First-principles data

crystal & symmetry & method & remark & mixing energy relative to BaCaAg2Te2F2 and BaCaAg2S2F2 in the P4mm structure [meV atom⁻¹] \\
\hline
Ag4Ca2Ba2Te3SF4 & I4mm, no. 107 & mBEEF & doubtful: it includes the strain energy of another functional's geometry & 19.11 \\